Computed values

Sc3Au2Zn4 (C2/m) by r2SCAN => bulk resistivity times mean free path along the axis where the product is largest 20.7 ×10⁻¹⁶ Ω m²